Simulation summary

LiAlO2 (space group Fd-3m) | r²SCAN | net spin moment: 0.00 Bohr magnetons per atom
beryllium chloride (BeCl2) (space group Pa-3) | r2SCAN0 | net spin moment: 0.00 Bohr magnetons per atom
cubic antiperovskite Ca3BiN | PBE | net spin moment: 0.00 Bohr magnetons per atom
chromium oxide hydroxide (CrO(OH)) (space group Pmn21) | PBE | net spin moment: 0.00 Bohr magnetons per atom
KTl2Cl6 (space group Fd-3m) | r2SCAN+rVV10 | net spin moment: 0.00 Bohr magnetons per atom
perovskite CaNbO3 | r²SCAN | net spin moment: 0.00 Bohr magnetons per atom
EuIr2Si2 (space group I4/mmm) | r²SCAN (remark: the magnetic order is undecided) | net spin moment: 0.00 Bohr magnetons per atom
MoCuSi2 (space group P4/nmm) | r²SCAN | net spin moment: 0.00 Bohr magnetons per atom
Na2SnS3 (space group Cc) | r²SCAN | net spin moment: 0.00 Bohr magnetons per atom
NHS2F6 (space group P1) | rev-vdW-DF2 | net spin moment: 0.00 Bohr magnetons per atom
TiMn2Pt4Ga (space group Cmmm) | PBE | net spin moment: 0.00 Bohr magnetons per atom
Co3InN (space group Pm-3m) | r²SCAN | net spin moment: 0.66 Bohr magnetons per atom